Computed values

Compound, Space group, Theory, Result
Ti2GeNiSi2, C2, PBEsol, average nearest-neighbor distance around Ni (CN = 10) 2.669 Å
Fe3Co2NiSn6, Cmmm, PBE, average nearest-neighbor distance around Ni (CN = 10) 2.642 Å
NiPt3Ge2Si2, Pm, PBE, average nearest-neighbor distance around Ni (CN = 10) 2.630 Å; average nearest-neighbor distance around Pt (CN = 10) 2.717 Å
NiPtGeSi, Pm, PBE, average nearest-neighbor distance around Ni (CN = 10) 2.646 Å; average nearest-neighbor distance around Pt (CN = 10) 2.656 Å
Co3NiGeSi3, Pm, PBEsol, average nearest-neighbor distance around Ni (CN = 10) 2.495 Å; average nearest-neighbor distance around Co (CN = 10) 2.484 Å